First-principles data

PBE predicts that antifluorite rubidium sulfide ((001) in-plane biaxial strain of -2%) (remark: without LO-TO splitting) has a highest Γ-point phonon frequency of 147 cm^-1.

HSE06 predicts that monoclinic indium monoselenide has a calculated VBM–CBM gap of 1.2 eV. Experiment gives InSe (phase not stated) a band gap of 1.32 eV (0 K).